Simulation summary

substitutional nitrogen impurity (N_O) in low-density (5.24 g cm⁻³) amorphous InGaZnO4, site: O, original bonds: O–Ga 1.82 Å, O–Ga 1.89 Å, O–Zn 2.03 Å; HSE06 (remark: a learned potential made the glass; not checked against measurements, and a related check on crystals missed; one site in one model); ΔE for filling V_O with ½N2 (q = 0 → -1, EF = E_CBM, negative if favorable): -0.21 eV; ΔE for filling V_O with ½N2 (q = +2 → -1, EF = E_CBM, negative if favorable): 0.29 eV
alpha-quartz SiO2 (P3221), As on Si's site next to N on O's site, charge -1, spin 1/2, about C1 symmetry, nucleus: Si with 4 O at 1.60 to 1.63 Å, 3.08 Å from the atom with the most spin; HSE06 (remark: this charge is never the stable one; the isotropic part lacks core polarization); ²⁹Si isotropic hyperfine coupling constant: 11.4 MHz; b(²⁹Si) (A∥ = a + 2b): -0.85 MHz